DFT results

Co2Ge3Te3 (R-3) was studied in HSE06, where its calculated bandgap energy equals 0.80 eV.

Within r²SCAN+rVV10, PH2F3 (Imm2, No. 44) is found to have a calculated bandgap energy of 6.82 eV.

Within r2SCAN, ThW6S8 (R-3) is found to have a calculated bandgap energy of 1.01 eV.

Within HSE06, Zn2GaSbO6 (R3, No. 146) is found to have a calculated bandgap energy of 3.48 eV.